DFT results

Calculations on a Zn atom (neighbours O at 1.95, 1.96, 1.98 and 2.04 Å; nearest metal Zn at 2.74 Å; 3.92 Å from the defect) at an O vacancy holding one H (charge 0; as H on metal; the missing O was bonded to 4 Zn; nearest metals Zn at 1.7 Å, Zn at 1.8 Å, Zn at 2.3 Å, Zn at 3.2 Å and Zn at 3.4 Å) in a-InZnO (In:Zn = 1:2) with HSE06 on r2SCAN geometries (remark: not checked against measurements; a learned potential made the glass; the isotropic part lacks core polarization; this form is never the stable one in HSE06) yield a ⁶⁷Zn Fermi contact coupling constant of -2.2 MHz, a principal value of A(⁶⁷Zn) with the smallest magnitude of 1.4 MHz, a zinc-67 principal hyperfine parameter A of intermediate magnitude of -3.8 MHz and a principal ⁶⁷Zn hyperfine coupling constant of largest magnitude of -4.3 MHz.

With HSE06 on r2SCAN geometries, we obtain for a Zn atom (neighbours O at 1.83, 1.90 and 2.03 Å; H at 1.68 Å; nearest metal Zn at 2.71 Å; 1.68 Å from the defect) at interstitial H (charge 0; as H on metal; nearest metals Zn at 1.7 Å, Zn at 1.8 Å, Zn at 3.0 Å, Zn at 3.1 Å and Zn at 3.3 Å) in a-GaZnO (Ga:Zn = 1:5) (remark: a learned potential made the glass; the isotropic part lacks core polarization; this form is never the stable one in HSE06) a ⁶⁷Zn Fermi contact coupling constant of -88.0 MHz, a principal value of A(⁶⁷Zn) with the smallest magnitude of -71.0 MHz, a zinc-67 principal hyperfine parameter A of intermediate magnitude of -82.0 MHz and a principal ⁶⁷Zn hyperfine coupling constant of largest magnitude of -110 MHz.